## amorphous Al$_2$O$_3$ with a surface OH density of 7.2 nm⁻², surface O atom (bonded to H and 3 Al; donating an H bond to O; 2.9 Å below the surface's top heavy atom)
r²SCAN ΔSCF on r²SCAN+rVV10 geometries results
remark: one small patch, and a learned potential made the glass; the surface is metastable, as it has a lower form
vacuum-referenced O 1s core-level binding energy calibrated against one experimental peak: 537.35 eV
O 1s CLS relative to the substrate component: 1.32 eV
ΔBE_initial(O 1s) vs. substrate peak: 0.96 eV
ΔBE_final(O 1s) vs. substrate peak: 0.36 eV

## TiN(111), with a full layer of O in the places of the next N, and H on one O in three versus amorphous SiO2 with 4.1 OH per nm², initial uptake of isopropoxodimethylaluminium with no inhibitor, precursor at 10 Pa
transition-state theory on optB88-vdW//r²SCAN+rVV10 (no better than guessing on published processes) results
remark: r2SCAN+rVV10 missed its lab check on sticking probabilities; first steps on ideal surfaces, not a film's selectivity; one patch of a glass that a learned potential made; the reference surface relaxed to a lower form; the slab has a lower form; this approach missed its lab check on selectivity; uptake on SiO2 may be too high
log₁₀ of the uptake-rate ratio of oxidized TiN to SiO$_2$ at 150 °C: 0.0
log₁₀ of the uptake-rate ratio of oxidized TiN to SiO$_2$ at 250 °C: 0.0
log₁₀ of the uptake-rate ratio of oxidized TiN to SiO$_2$ at 350 °C: 0.0

## amorphous InGaZnO$_4$, Ga atom (bonded to 5 O at 1.81 to 2.05 Å), pristine structure from quench run 3
HSE06 on r²SCAN geometries results
remark: such values missed their lab check; a learned potential made the glass
C_Q(⁷¹Ga): 18.3 MHz

## substrate-free Hf$_{0.5}$Zr$_{0.5}$O$_2$ film 6 cation layers thick, cut parallel to the (110) plane of the tetragonal P42/nmc crystal, Miller indices referred to a 3.6 × 3.6 × 5.2 Å cell, alternating Hf and Zr planes, under -3% biaxial strain, clean surfaces
r²SCAN+rVV10 results
remark: not checked against measurements; it may have no barrier to the lower form; only metastable
mean bond length in cation plane 1 from each surface, averaged over both sides: 2.052 angstrom
mean bond length in cation plane 2 from each surface, averaged over both sides: 2.131 angstrom
mean bond length in cation plane 3 from each surface, averaged over both sides: 2.144 angstrom

## the reaction NH* + O* → OH* + N* on Al-terminated γ-TiAl(110)
optB88-vdW//rev-vdW-DF2 results
remark: the same calculation in rev-vdW-DF2 missed its lab check
reaction barrier referenced to the separately adsorbed reactants: 1.25 eV

## SiHI$_2$ on Si-terminated NbSi$_2$(10$\bar{1}$2)
rev-vdW-DF2 results
remark: some starts fell apart, so it may be short-lived
Bader charge on the adsorbate (net): -0.39 e
ΔΦ upon adsorption (1 adsorbate per 1.53 nm²): 0.00 eV
ω$_{max}$ of the adsorbate (harmonic): 2077 cm-1

## Co5 cluster adsorbed on graphene, unreacted with the surface
r²SCAN+rVV10 results
remark: this method missed its lab check
energy of the heaped or upright form less the flat-lying form: -1.43 eV

## hydroxylated wurtzite ZnO(0001), with 5.6 bridging OH per nm², C atom (in C2H6Al; bonded to 3 H and Al; C-Al 2.00 Å) of reacted AlMe2Cl (split into C2H6Al (on O) and Cl (on Zn)), coverage 0.92 per nm²
r²SCAN on r²SCAN+rVV10 geometries results
remark: the slab has an unscreened polarization field; other products may be lower
Q$_{Bader}$ of C (ground state): -0.70 e
final-state Bader charge of C, including the core-hole charge: -1.32 e
Bader electrons gained by the adsorbate upon core-hole creation (overestimates the charge transfer): 0.17